Within DFT-r2SCAN, neutral vanadium on the Li site (next to 4 Li, 4 N and 2 V) in α-VLi7N4 (48-atom cell, from the pure elements) is found to have a defect formation energy of 1.84 eV.
A neutral O interstitial in Al3PSb2 [Pm] (48-atom cell, from the pure elements) was studied in DFT-r2SCAN, where its defect formation energy equals -2.69 eV.
Within MS-PBEl, a neutral Ga vacancy in PtPdAgGa [P4mm] (32-atom cell, from the pure elements) (remark: doubtful: it includes the strain energy of another functional's geometry) is found to have a defect formation energy of 2.07 eV.
Within DFT-HSE06, a neutral N interstitial in Ca2IrPt3Si4 [P-4m2] (30-atom cell, from the pure elements) (remark: doubtful: it includes the strain energy of another functional's geometry) is found to have a defect formation energy of 1.19 eV.
Within DFT-r2SCAN, a neutral Mg-site vacancy (site 2 of 2) in SnZrMg2O6 [#146] (40-atom cell, from the pure elements) is found to have a defect formation energy of 9.27 eV.
Within DFT-PBEsol, the neutral H interstitial in Ta4CN [#12] (36-atom cell, from the pure elements) is found to have a defect formation energy of -0.04 eV.
Within DFT-HSE06, a neutral Te-site vacancy (site 1 of 2) in Cd3Mg3S4Te2 [#6] (48-atom cell, from the pure elements) is found to have a defect formation energy of 2.30 eV.
Within r2SCAN+SOC, a neutral Ta-site vacancy (site 3 of 7) in Cr3Ta13 [#38] (32-atom cell, Ta-rich) (remark: doubtful: it includes the strain energy of another functional's geometry) is found to have a defect formation energy of 3.35 eV.
A neutral Se-site vacancy (site 4 of 7) in Ta2Hf2SSe7 [#156] (36-atom cell, from the pure elements) was studied in MACE-MPA-0 (machine-learned potential) (remark: doubtful: it includes the strain energy of another functional's geometry), where its defect formation energy equals 2.70 eV.
The neutral N interstitial in Ba8Sb5Te [#82] (28-atom cell, from the pure elements) was studied in r2SCAN+SOC (remark: doubtful: it includes the strain energy of another functional's geometry), where its defect formation energy equals 1.32 eV.
Within r2SCAN+SOC, a neutral Ga vacancy in Sr4Zn3Ga [Pmm2] (32-atom cell, from the pure elements) (remark: doubtful: it includes the strain energy of another functional's geometry) is found to have a defect formation energy of 1.40 eV.
Within PET-OMat-S+D3(BJ) (machine-learned potential), a neutral Cd vacancy in Cs2CaCd2S4 [C2/m] (36-atom cell, from the pure elements) is found to have a defect formation energy of 3.18 eV.